{"compound": "Ti-Ga-Al compound Ti2GaAl", "space_group": "Pmmm", "system": "(1 1 0) surface, 9.3 Å slab", "method": "GGA-PBE", "surface formation energy [J/m²]": 1.63}
{"compound": "calcium hexaboride (CaB6)", "space_group": "Pm-3m", "system": "(1 1 0) surface, 14.7 Å slab", "method": "LDA", "remark": "doubtful: it includes the strain energy of another functional's geometry", "surface formation energy [J/m²]": 3.23}
{"compound": "zinc-blende GaN", "space_group": "F-43m", "system": "(110) surface, 6.4 Å film", "method": "GGA-PBE", "remark": "doubtful: it includes the strain energy of another functional's geometry", "surface formation energy [J/m²]": 1.81}
{"compound": "ZrCuSiAs(1 0 0)", "space_group": "P4/nmm", "system": "3.6 Å slab", "method": "RPBE", "remark": "doubtful: it includes the strain energy of another functional's geometry", "surface formation energy [J/m²]": 1.25}